At the TASK on r2SCAN geometries level, β-Ga$_{2}$O$_{3}$:Tl (C2/m) with [Tl] = 1.6×10²¹ cm⁻³ (4.17% of the Ga sites) (neutral dopants periodically arranged on C$_{s}$ sites with 6-fold oxygen coordination, undoped lattice constants from r2SCAN, SOC omitted) (remark: not checked against measurements) shows a mean energy of the Tl s level in the conduction band (above the valence band edge) of 4.77 eV, a bottom of the Tl s level in the conduction band (above the valence band edge) of 4.41 eV, a top of the Tl s level in the conduction band (above the valence band edge) of 4.97 eV, a filling of the Tl s level in the conduction band of 0.0 % and a share on Tl of the Tl s level in the conduction band of 37 %.
According to TASK on r2SCAN geometries, R3m InGaZnO$_{4}$ with 25% of the Ga atoms replaced by Tl (3.1×10²¹ cm⁻³) (crystalline, separate Ga and Zn layers, periodic dopants (q = 0), undoped r2SCAN cell, w/o SOC) (remark: not checked against measurements) has a mean energy of the Tl s level in the conduction band (above the valence band edge) of 3.70 eV, a bottom of the Tl s level in the conduction band (above the valence band edge) of 3.01 eV, a top of the Tl s level in the conduction band (above the valence band edge) of 4.04 eV, a filling of the Tl s level in the conduction band of 0.0 % and a share on Tl of the Tl s level in the conduction band of 36 %.